Simulation summary

When Sn3Si5 in #215 is calculated with PET-OMAD-S (machine-learned potential), the mean atomic volume is 25.0 Å³ per atom.